DFT results

DFT-r2SCAN gives Ni3MnLa2P4 (space group P-4m2, No. 115) an E_F-referenced center of mass of the occupied Ni 3d partial DOS of -2.40 eV, an occupation n_3p per P atom of 3.7 and an E_F-referenced center of mass of the occupied P 3p partial DOS of -4.26 eV.